Simulation summary

r2SCAN+rVV10 predicts that antipolar orthorhombic (Pbca) ZrO2 with Sn on 6.25% of the cation sites (clamped to the polar phase's (111) plane at +2% biaxial strain, in its own lowest orientation, one quasi-random Zr30Sn2O64 cell) has an effective coordination number of Sn of 6.8, a mean bond distance of Sn to its bonded neighbours of 2.148 angstrom, an effective coordination number of Zr of 6.8, a mean bond distance of Zr to its bonded neighbours of 2.165 angstrom, an effective coordination number of O of 3.4 and a mean bond distance of O to its bonded neighbours of 2.162 angstrom.